{"formula": "transition state of the gas-phase protolysis Rh(EtCp)(cod) + HI → Rh(cod)I + EtCpH", "case": "singlet path; EtCpH: 1-ethylcyclopentadiene, cod: 1,5-cyclooctadiene", "xc": "ωB97X-D3(BJ)", "Rh···C separation in the bond undergoing cleavage [Å]": 2.20, "Mayer bond order for the Rh-C bond being cleaved": 1.86, "H···I separation in the bond undergoing cleavage [Å]": 2.05, "Mayer bond order for the H-I bond being cleaved": 0.47, "length of the forming Rh–I bond [Å]": 3.93, "Mayer bond order between the bond-forming Rh and I atoms": 0.09}